{"compound": "Cu2GaAlS4", "space_group": "I-4", "system": "+3% uniaxial strain along [110]", "method": "r2SCAN meta-GGA", "volume [Å³ per atom]": 18.7}